Simulation summary

formula; space group; system; functional; remark; calculated smallest direct gap [eV]
InAlPSb; Pmm2; +3% shear strain between [010] and [100]; WC; doubtful: the gap is so narrow that the bands may be crossed or inverted; 0.109